compound  case  method  remark  minimum Ru–Al bond length [angstrom]  d_max(Ru–Al) [angstrom]  shortest Ru–Ru bond length [angstrom]  largest bond length d(Ru–Ru) [angstrom]  Ru(surface)-Cl(adsorbate) bond distance [angstrom]
clean (110)-oriented RuAl surface  surface Ru atom (bonded to 6 Al and 4 Ru, and to Cl of the adsorbate; 0.1 Å above the adsorbate-free surface's top heavy atom; one of 2 alike) beside intact adsorbed SiCl4, coverage 1.00 × 10¹⁴ cm⁻²  r2SCAN+rVV10  at best metastable, as a reacted form is lower  2.57  2.62  2.97  3.04  2.61